DFT-PBEsol predicts that PdTe5 [Cmmm] (remark: doubtful) has an average DOS within approximately ±0.2 eV of the Fermi level of 0.368 states/eV per atom.
r2SCAN+rVV10 predicts that Hf3Fe4Ga [R-3m, no. 166] has a formation enthalpy of -0.10 eV per atom.
PBEsol+SOC gives ZnWN2 [P63mc, no. 186] (at 20 GPa) an average DOS within approximately ±0.2 eV of the Fermi level of 0.023 states/eV per atom.
DFT (r2SCAN) gives Ni6Cu2Sn4BiSb [P1, no. 1] a formation enthalpy of -0.04 eV per atom.
DFT (LDA) gives AgLiIn2Te4 [Aem2, no. 39] (remark: doubtful: it includes the strain energy of another functional's geometry) a total energy with respect to the I-4-ordered phase of 31.97 meV/atom.
DFT-PBEsol predicts that BaNiTe2O8 [R-3, no. 148] has an onset energy of strong light absorption (abs. coeff. 10/μm) of 1.371 eV, a reflectance (589 nm) of 15.78 %, a real refractive index (589 nm) of 2.215, an Im(ñ) at 589 nm of 0.429, a real refractive index (193 nm) of 2.115 and an Im(ñ) at 193 nm of 0.683.
DFT-PBEsol gives NbW5Mo [Fmm2, no. 42] (biaxially strained by +1% in the (010) plane) an average DOS within approximately ±0.2 eV of the Fermi level of 0.438 states/eV per atom, an E_strain of 5.011 meV/atom and an average in-plane stress (tensile positive) of 4.947 GPa.
HLE17 predicts that SnIrF6 [R-3, no. 148] has an average DOS within approximately ±0.2 eV of the Fermi level of 0.566 states/eV per atom.